Calculated properties

Crystal  Symmetry  Case  Functional  Remark  Density of states within about 0.4 eV of the Fermi energy [states/eV per atom]
niobium molybdenum selenide (NbMoSe4)  P-6m2  neutral Nb-on-Mo antisite defect, 24-atom host supercell  r2SCAN+rVV10  doubtful  0.507
intermetallic LiPt3CdZn3  P-4m2  neutral Zn-site vacancy (next to 4 Cd, 4 Pt and 4 Zn), 32-atom host supercell  DFT (LDA)  -  0.341
Sn5C4Ge  Cm  neutral C-site vacancy (site 1 of 4), 30-atom host supercell  DFT-r2SCAN  -  0.178
intermetallic NiAl2  P-3m1  Cd dopant on an Al site, 25% Cd substitution  LDA+SOC  -  0.485